crystal, case, functional, remark, ε_r along a between E = −1 and +1 MV/cm, electric-field-induced polarisation at 1 MV/cm along the stiffer of the ±a directions [μC/cm2], stored energy density at 1 MV/cm along a (stiffer field polarity) [J/cm³], dielectric polarisation induced along a by a 1 MV cm⁻¹ field in the higher-permittivity sense [μC/cm2], "W_st (1 MV/cm, E ∥ a, softer sense) [J/cm³]"
perovskite SrTiO3 with 2 Y for Ti and 1 O vacancy in 4 formula units, "lowest arrangement found, stress-free, space group Pm, pseudocubic axes a ≤ b ≤ c, single domain at 0 K and fixed strain", r2SCAN+rVV10 with PBEsol's Born charges and ε∞, this method missed its lab check; omits the quantum motion that keeps real SrTiO3 non-polar, 24.0, 2.04, 1.01, 2.04, 1.02